First-principles data

crystal	symmetry	system	method	remark	result
Fe-substituted polar orthorhombic ZrO2 with Fe on 6.25% of cation sites and 1.56% of the O sites vacant to compensate it	-	unstressed, disorder represented by a single Zr30Fe2O63 quasirandom cell	GGA-PBEsol	not checked against measurements	calculated band gap (counting any defect levels) 1.17 eV
W (110), bare	-	reaction Ru(EtCp)2 → C14H17Ru* + H* (by C-H scission; Ru(EtCp)2 = bis(ethylcyclopentadienyl)ruthenium) at a full inhibitor layer of (dimethylamino)trimethylsilane (bound by SiMe3(NMe2) → SiC5H14N* + ½ H2; 2.0 per nm²), less one molecule per cell,, 1.48 nm² supercell	rev-vdW-DF2//r2SCAN+rVV10	not checked against measurements; other bonds change too	apparent activation energy relative to the separated reactants -2.94 eV; ΔETS, inhibited minus uninhibited surface, each at its best site 0.52 eV; reaction energy to the adsorbed products, relative to the separated reactants -3.90 eV
W at the Ru(0001)/bcc Ta(110) coincidence interface	-	minimum-energy site, one solute / 0.76 nm², 6:5 surface supercell match, θ = 19.5°, Ta strains 0.2% and -1.8%	r²SCAN	an idealized interface, with no sites tried inside the Ta	minimum W-Ru distance from the solute 2.64 Å; W solute charge from Bader analysis 0.92 e; Voronoi volume VV of solute W 13.7 Å3
Si (silicon)	-	Au–C defect pair (Au_{Si}–C_{Si}), charge 0, spin 1/2, about Cs symmetry, nucleus: C with 3 Si at 1.93 Å and 1 Au at 2.23 Å, part of the defect, 4.08 Å from the atom with the most spin	HSE	-	isotropic HFCC for ¹³C -4.76 MHz; anisotropic ¹³C HFC A_aniso (A∥ = A_iso + 2A_aniso) 2.15 MHz; atomic spin population (Voronoi partitioning) 0.015 electrons; s-orbital spin population in the atom's PAW sphere -0.001 electrons; PAW-sphere p spin population of the atom 0.005 electrons
amorphous phase of In-Ga-Zn-O with 1:1:2 cation stoichiometry	-	Ga atom (neighbours O at 1.84, 1.85 and 1.93 Å; nearest metal Ga at 2.99 Å; 1.6 Å from the defect) with the most spin in its sphere at an O vacancy (charge +1; the missing O was bonded to 1 In, 1 Ga and 1 Zn; nearest metals Ga at 1.6 Å, In at 2.0 Å, Zn at 2.4 Å, Zn at 3.2 Å and Zn at 3.3 Å)	HSE06 on r2SCAN geometries	not checked against measurements; a learned potential made the glass; this method's Ga and In couplings were 30 to 70% too small in two measured radicals; the isotropic part lacks core polarization; this form is never the stable one in HSE06	a_iso for ⁶⁹Ga 1896 MHz; ⁶⁹Ga hyperfine tensor principal component with the smallest absolute value 1827 MHz; principal value of A(⁶⁹Ga) with the second-largest magnitude 1830 MHz; ⁶⁹Ga hyperfine principal value (largest in magnitude) 2032 MHz
reaction RhCp(CO)2* → Rh(CO)2* + (Cp)* on Rh(111) precovered with 12.7 H per nm²	-	surface cell area 1.57 nm²	harmonic transition-state theory on optB88-vdW//rev-vdW-DF2	the same calculation in rev-vdW-DF2 missed its lab check on clean surfaces' barriers; DFT didn't follow the whole path; may be too fast, as any rise to the separated fragments isn't counted	log10 kf(200 °C) in s⁻¹ 6.8; log10 kf(300 °C) in s⁻¹ 7.8; log10 kf(400 °C) in s⁻¹ 8.6; log₁₀ of the reaction probability per gas-surface collision at 300 °C, without blocking by the layer 0.0
the gas-phase oxidative addition Mo(CO)5 + HI → MoHI(CO)5	-	-	PBE0-D3(BJ)//ωB97X-D3(BJ)	the same calculation in ωB97M-V missed its lab check on activation energies; part of the path wasn't followed, so the barrier may be higher; one step's saddle wasn't found in DFT	TS enthalpy at 298 K relative to separated reactants (singlet pathway, step 2 of 2) -69.9 kJ/mol
a-Al2O3 on monolayer MoS2	-	O atom (bonded to 4 Al at 1.83 to 2.14 Å; 4.3 Å into the amorphous Al2O3 from the interface) in a stack	HSE06 ΔSCF on HSE06+D3(BJ) geometries	atoms' shifts narrowly missed their lab check; one small model of the interface	ΔEB(O 1s) referenced to the average line position inside the a-Al2O3 layer 0.07 eV
RuB2 (ruthenium diboride)	Pmmn, No. 59	at the r2SCAN equilibrium geometry, lattice constants ordered a < c < b	GGA-PBEsol	-	areal ballistic conductance for transport normal to the (001) plane 0.320 ×10¹⁵ S/m²; areal ballistic conductance for transport normal to the (100) plane 0.340 ×10¹⁵ S/m²; areal ballistic conductance for transport normal to the (010) plane 0.479 ×10¹⁵ S/m²; areal ballistic conductance for transport normal to the (110) plane 0.363 ×10¹⁵ S/m²; areal ballistic conductance for transport normal to the (101) plane 0.345 ×10¹⁵ S/m²; areal ballistic conductance for transport normal to the (011) plane 0.412 ×10¹⁵ S/m²
InGaZnO4 in the amorphous phase	-	Zn atom (bonded to 4 O; 2.99 Å from the defect) at an O vacancy (charge 0; the missing O was bonded to 1 In, 1 Ga and 1 Zn; nearest metals In at 1.4 Å, Ga at 1.6 Å, Zn at 2.3 Å, Zn at 2.8 Å and Zn at 3.0 Å)	r²SCAN	such values missed their lab check; a learned potential made the glass	⁶⁷Zn NMR quadrupolar coupling parameter C_Q 30.0 MHz; EFG asymmetry parameter η 0.73
bare Ru(0001)	-	ordered monolayer of the thiol C6H6S (R-SH → RS* + ½ H2, R = phenyl), 3.97 molecules per nm², 2 per cell	rev-vdW-DF2	-	average number of bonds formed with the substrate 3 per molecule; average length of the bonds between the molecule's sulfur and surface ruthenium 2.31 Å
elementary step *MoI → *Mo + *I on the Si-terminated (110) surface of Mo3Si	-	-	rev-vdW-DF2	this method puts whole depositions too far uphill	reaction energy with each species adsorbed separately 0.73 eV
CoSi (cobalt monosilicide)	P213, No. 198	free-standing 1.27 nm thick (111) film, 20 atomic layers thick, inequivalent surfaces, Co termination on top, cleaved 0.71 Å above the next Si plane	RPBE on rescaled r2SCAN geometries	not checked against measurements	energy ΔE above the bulk crystalline phase (T = 0 K) 0.225 eV atom⁻¹; effective surface energy γ_eff at 0 K (excess energy per nominal area) 2.10 J/m^2
Ni(PF3)4 adsorbed on the Ni/Si-terminated NiSi(111) surface	-	-	r2SCAN+rVV10//rev-vdW-DF2	the same calculation in rev-vdW-DF2 missed its lab check on binding energies	harmonic Gibbs free energy of adsorption at 10 Pa and 200 °C 0.74 eV; harmonic Gibbs free energy of adsorption at 10 Pa and 300 °C 1.02 eV; harmonic Gibbs free energy of adsorption at 10 Pa and 400 °C 1.29 eV
elementary step SiCl2F* → SiClF* + Cl* on the Si-terminated (011) surface of PtSi (axes b < a < c)	-	-	rev-vdW-DF2	this method missed its lab check	forward activation barrier from the adsorbed reactant 0.34 eV
anatase titanium dioxide	-	H interstitial defect, at the global minimum of its migration energy profile	GGA-PBEsol	a rival form or path lies close; not checked against measurements	relaxation volume in charge state +1 with the Fermi level at the valence band maximum 2.8 Å3; relaxation volume in charge state +1 with the Fermi level at the conduction band minimum 1.6 Å3